Formula; Symmetry; System; Functional; Remark; Result; experimental value
GaAlN2; P3m1, No. 156; N-on-Ga antisite defect (NGa); r²SCAN with HSE06 band edges; -; emission bandwidth at 300 K for electron capture by a center of charge +1 0.56 eV; -
YBO2Se; Cmc2_1, No. 36; (110) surface, top layer Se, then Y; r2SCAN meta-GGA; -; out-of-plane displacement of outer selenium atoms (positive away from the slab centre) -0.02 Å; -
Ca3Ga2P4; C2/c, No. 15; Li atom occupying a Ca lattice site (LiCa), 8f site at (0.12, 0.37, 0.98), most favorable growth conditions for the defect; r²SCAN with HSE06 band edges; -; "defect formation energy at the valence band maximum (q = 0) 1.05 eV; defect formation energy at the valence band maximum (q = -1) 1.07 eV"; -
monoclinic HfO2; -; vacancy-assisted diffusion of substitutional S on O sites, neutral charge state; r2SCAN meta-GGA; -; "E_mig within the (1 0 0) plane 3.01 eV; upper bound on the 3D migration barrier 3.11 eV"; -
SrHfSi3O9; P-6c2, No. 188; missing Sr atom (VSr); r²SCAN with HSE06 band edges; further charges may be stable; "transition level ε(-2/-1) measured from the VBM 1.83 eV; transition level ε(-2/-1) measured down from the CBM 4.71 eV"; -
rhombohedral Sb2Te3; -; (01-18) surface, top layer Te, then Sb, from the bulk band edges; r²SCAN+rVV10; -; electron affinity 4.3 eV; -
LaVOSe2; C2/m, No. 12; (100) surface, top layer a half-occupied layer of Se, then O; r2SCAN meta-GGA; -; electron work function 4.7 eV; -
Na2ZrGe2O7; P-1, No. 2; (011) surface, top layer O, then Zr; r2SCAN meta-GGA; -; out-of-plane displacement of outer oxygen atoms (positive away from the slab centre) -0.07 Å; -
BaAl4S7; Pmn2_1, No. 31; Al self-interstitial (Al(i)); r²SCAN with HSE06 band edges; further charges may be stable; emission linewidth at 300 K for hole capture by the +1 charge state 0.48 eV; -
CuAu-ordered InAlAs2; P-4m2; C on As's site; HSE06 hybrid DFT; -; "transition level ε(-1/0) measured from the VBM 0.04 eV; transition level ε(-1/0) measured down from the CBM 1.49 eV"; -
ZnGa2S4; P-42m; Eu on Zn's site; r²SCAN with HSE06 band edges; -; "zero-phonon energy for electron capture at a centre of charge +1 2.12 eV; Franck–Condon shift for electron capture at charge +1 0.17 eV; luminescence peak if a centre of charge +1 captures an electron radiatively 1.94 eV; emission bandwidth at 300 K for electron capture by a center of charge +1 0.22 eV"; -
V3As2; P4/m; -; r2SCAN meta-GGA; -; magnetization M 0.2 Bohr magnetons per atom; -
Ca4MgSi2N6; Fddd, No. 70; missing N atom (VN), 16f site at (0.12, 0.49, 0.12); DD-RSH-CAM; -; "transition level ε(+2/+3) measured from the VBM 0.77 eV; transition level ε(+2/+3) measured down from the CBM 3.47 eV; transition level ε(+1/+2) measured from the VBM 1.08 eV; transition level ε(+1/+2) measured down from the CBM 3.16 eV; transition level ε(0/+1) measured from the VBM 3.14 eV; transition level ε(0/+1) measured down from the CBM 1.10 eV"; -
AgSnAsSe3; P2_1/m, No. 11; -; r²SCAN+rVV10; -; "exfoliation energy (E_exf) 33.9 meV Å⁻²; E_exf 102 meV per atom; exfoliation energy without layer relaxation 46.3 meV Å⁻²; monolayer work function 4.99 eV; monolayer thickness excluding van der Waals radii 6.97 Å"; -
CrTi2O5; P-1, No. 2; (010) surface, top layer O, then O and 2 Ti, from the bulk band edges; r²SCAN+U; -; electron affinity 3.9 eV; -
ε-Ag3Sn; Pmmn, No. 59; (010) surface, top layer a half-occupied layer of AgSn, then 2 Ag; r2SCAN meta-GGA; -; electron work function 4.3 eV; -
Ba4IrO6; R-3c, No. 167; (11-20) surface, top layer 2 Ba, then 2 O; r2SCAN meta-GGA; -; specific surface energy 0.7 J/m²; -
Pb4Zr3TiO12; I4mm; (100) surface, ending in Pb4O4 over Zr3TiO8, from the bulk band edges; HSE06 hybrid DFT; -; electron affinity 2.4 eV; -
AlTi4N3; P6_3/mmc, No. 194; neutral missing Ti atom (VTi), Wyckoff position 4f (1/3, 2/3, 0.05), Ti-rich conditions; r2SCAN meta-GGA; -; ΔE_f 3.6 eV; -
La2Ti2SiO9; C2/m, No. 12; Mg atom occupying a La lattice site (MgLa), Wyckoff position 4i (0.11, 0, 0.69); HSE06 hybrid DFT; further charges may be stable; "transition level ε(0/+1) measured from the VBM 0.61 eV; transition level ε(0/+1) measured down from the CBM 3.64 eV; transition level ε(-1/0) measured from the VBM 0.68 eV; transition level ε(-1/0) measured down from the CBM 3.57 eV"; -
monoclinic beta-MoO3; -; (010) surface, top layer O, then a half-occupied layer of O and Mo, from the bulk band edges; HSE06 hybrid DFT; -; IP 9.2 eV; MoO3 (Pnma): ionisation energy 9.5 eV
BaAlNbO5; C2/c, No. 15; Al-on-Nb antisite defect (AlNb); r²SCAN with HSE06 band edges; -; "transition level ε(-2/-1) measured from the VBM 1.99 eV; transition level ε(-2/-1) measured down from the CBM 2.49 eV"; -
stillwellite-type LaSiBO5; P3_1, No. 144; (10-10) surface, top layer O (out of LaSiO), then O, LaSi and O, from the bulk band edges; r2SCAN meta-GGA; -; electron affinity 2.3 eV; -
monoclinic ZrO2; -; O-Ta pair (O(i)–Ta(Zr)); HSE06 hybrid DFT; Ta_Zr–O_i(-2) is lower with its parts further apart; pair binding energy for Ta(Zr)× + O(i)′′ → (Ta(Zr)-O(i))′′ (positive means attraction) 0.07 eV; -
Cu2SiSe3; Cc; Ni on Cu's site, site 4a at 0.01 0.25 0.5, in the growth that favours it most; r²SCAN with HSE06 band edges; -; defect formation energy at mid-gap 1.03 eV; -
beta-Mg2Si; -; Li interstitial (Li(i)), at the defect's most favorable μ limit; r²SCAN with HSE06 band edges; -; "defect formation energy at the valence band maximum (q = +1) -0.29 eV; defect formation energy at the valence band maximum (q = 0) 0.26 eV"; -
Mo0.95Ru0.05S2; R3m; random alloy; r²SCAN+rVV10; -; average volume per atom 18 Å³ per atom; -
Ca3SbBO3; P63/mmc; -; r²SCAN with HSE06 band edges; only lower bounds; "p-type pinning energy E_pin(p) − E_VBM -0.26 eV; E_C − E_F at the n-type dopability limit 0.60 eV"; -
orthorhombic In2W3O12; -; (100) surface, top layer O, then O and WO; r2SCAN meta-GGA; -; specific surface energy 0.4 J/m²; -
molybdenite (MoS2); P6_3/mmc, No. 194; Re-C pair (ReMo–CS); HSE06 hybrid DFT; -; "transition level ε(0/+1) measured from the VBM 0.11 eV; transition level ε(0/+1) measured down from the CBM 1.32 eV; transition level ε(-1/0) measured from the VBM 0.91 eV; transition level ε(-1/0) measured down from the CBM 0.53 eV"; -
Mg4ZrN4; P-1, No. 2; Co atom occupying a Zr lattice site (CoZr); r²SCAN with HSE06 band edges; -; "transition level ε(+2/+3) measured from the VBM 0.03 eV; transition level ε(+2/+3) measured down from the CBM 2.38 eV; transition level ε(+1/+2) measured from the VBM 0.45 eV; transition level ε(+1/+2) measured down from the CBM 1.96 eV; transition level ε(0/+1) measured from the VBM 1.11 eV; transition level ε(0/+1) measured down from the CBM 1.30 eV"; -
YCrTeO6; P-31c; Cr and Te on each other's sites, charge: 0; r²SCAN+U; -; total energy change on exchanging the positions of two nearby atoms 2.57 eV; -